Calculated properties

In12AgMg3 (P4/mmm)
functional: PET-MAD-S 1.6 (machine-learned potential)
formation enthalpy: -0.05 eV per atom

Te2AsPS (C2/m)
functional: PET-OMAD-S+D3(BJ) (machine-learned potential)
formation enthalpy: -0.03 eV per atom

Pd2Sr3Ge4 (C2/m)
functional: MACE-MPA-0 (machine-learned potential)
formation enthalpy: -0.69 eV per atom

SrTeH6 (C2/m)
functional: SevenNet-0 (machine-learned potential)
formation enthalpy: 0.18 eV per atom